{"compound": "LuPdAu", "space_group": "I4mm, tetragonal", "method": "DFT-r2SCAN", "V/N [Å3/atom]": 19.0}
{"compound": "AgTiF6", "space_group": "C2, monoclinic", "method": "r²SCAN+U", "remark": "the magnetic order is undecided", "largest atomic magnetic moment [Bohr magnetons]": 0.52, "magnetization [T]": 0.10, "absolute DOS spin polarization at E_F [%]": 100, "E(lowest non-FM order) − E(FM) [meV per magnetic atom]": 0.0}